## ZrRh3Zn2 in P-3m1, (10-10) surface, 3.8 Å film
DFT (PBEsol) results
work function: 4.15 eV

## stannite copper zinc germanium sulfide, point defect $\mathrm{Bi_{Cu}}$, 1 out of 10
WC results
remark: doubtful: it includes the strain energy of another functional's geometry
substitutional energy: 2.89 eV

## Sc$_{5}$C in No. 166, point defect $\mathrm{P_{C}}$, 1 out of 4
optB86b-vdW results
remark: doubtful: it includes the strain energy of another functional's geometry
substitutional energy: -0.52 eV

## GaAlPAs in No. 156, (11-20) slab, film thickness 7.8 Å
DFT (PBEsol) results
E$_{surf}$: 0.73 J m-2

## AlNbCN in P3m1, neutral Al vacancy, 36-atom cell, from the pure elements
DFT (r2SCAN) results
defect formation enthalpy ΔH$_{f}$: 2.13 eV

## TiNbN2 in P2/m, neutral Ti vacancy (site 1 of 2), 24-atom cell
OFR2 results
D(E) averaged from about 0.4 eV below to about 0.4 eV above E$_{F}$: 0.417 states/eV per atom

## Mg$_{3}$MoO$_{6}$ in No. 146, point defect $\mathrm{Au_{Mg}}$ (site 2 of 3), with 16.7% gold
DFT (r2SCAN) results
total spin moment m$_{s}$ of the cell: 1 Bohr magnetons
maximum spin magnetic moment on a single atom: 0.398 Bohr magnetons

## AgAlGeSe4 in I-4, neutral Ag-on-Ge antisite, 35-atom cell
DFT (r2SCAN) results
mean radial displacement of the defect's first coordination shell (positive outward): 0.188 angstrom
maximum atomic displacement in the host lattice: 0.310 angstrom

## kesterite CZTS, point defect $\mathrm{Bi_{Zn}}$, 1 out of 4
MS1 results
theoretical largest E$_{g}$ near the Fermi energy: 0.366 eV
theoretical energy gap between occupied and unoccupied states: 0.000 eV

## Hf3Si2 in P4/mbm, Pd substituting for Si, 4.17% Pd
hybrid DFT (HSE06) results
D(E) averaged from about 0.4 eV below to about 0.4 eV above E$_{F}$: 0.510 states/eV per atom

## Sr$_{3}$Pd$_{7}$Ag$_{2}$ in No. 12, point defect $\mathrm{Au_{Ag}}$, 1 out of 6
DFT (r2SCAN) results
D(E) averaged from about 0.4 eV below to about 0.4 eV above E$_{F}$: 0.379 states/eV per atom

## Sr$_{2}$TeH$_{2}$ in No. 139, (100) slab, film thickness 6.2 Å
hybrid DFT (HSE06) results
remark: doubtful: the run may have ended in a false, metastable or unconverged electronic or spin state
E$_{vac}$ − E$_{VBM}$: 4.30 eV

## Nb$_{5}$Pt in No. 2
SevenNet-0 (machine-learned potential) results
incompressibility: 189 GPa

## Sc8Ge3BiTe4 in R-3m
hybrid DFT (HSE06) results
D(E) averaged from about 0.4 eV below to about 0.4 eV above E$_{F}$: 0.194 states/eV per atom

## InMnI$_{3}$ in No. 12, (110) slab, film thickness 8.5 Å
DFT (PBEsol) results
remark: not the ground state
E$_{surf}$: 0.09 J m-2

## RbCaH2F in P4/mmm, Sb substituting for Ca, 1 in 6
DFT (r2SCAN) results
total spin moment m$_{s}$ of the cell: 0.998 Bohr magnetons
maximum spin magnetic moment on a single atom: 0.249 Bohr magnetons